{"compound": "HfZrO4", "space_group": "Pc", "system": "aluminum dopant on a hafnium site complexed with a silicon dopant on a hafnium site (Al_Hf–Si_Hf), polar orthorhombic phase, Hf and Zr in alternate (001) planes, charge 0, spin 1/2, about C1 symmetry, nucleus: Zr with 7 O at 2.02 to 2.37 Å, 2.15 Å from the atom with the most spin", "method": "r2SCAN on HSE06 geometries", "remark": "a lower, rearranged state exists; the isotropic part is numerically unsure by about 3 MHz; the isotropic part lacks core polarization; in a test radical the isotropic part was over 25% off the all-electron value", "isotropic hyperfine parameter a for zirconium-91 [MHz]": 6.42}
{"compound": "baddeleyite (ZrO2)", "system": "niobium dopant on a zirconium site complexed with an oxygen interstitial (Nb_Zr–O_i), charge -2, spin 1/2, about C1 symmetry, nucleus: Zr with 8 O at 2.08 to 2.52 Å, 3.39 Å from the atom with the most spin", "method": "HSE06", "remark": "hardly checked against measurements for such a metal; the isotropic part is numerically unsure by about 3 MHz; the isotropic part lacks core polarization", "isotropic hyperfine parameter a for zirconium-91 [MHz]": -12.2}
{"compound": "ZrSiO4", "space_group": "I41/amd", "system": "F on O's site next to La on Zr's site, charge +1, spin 1/2, about C1 symmetry, nucleus: Zr with 8 O at 2.05 to 2.31 Å, 2.11 Å from the atom with the most spin", "method": "r2SCAN on HSE06 geometries", "remark": "the defect's images may have set the spin's place; the isotropic part is numerically unsure by about 3 MHz; the isotropic part lacks core polarization; in a test radical the isotropic part was over 25% off the all-electron value", "isotropic hyperfine parameter a for zirconium-91 [MHz]": 9.04}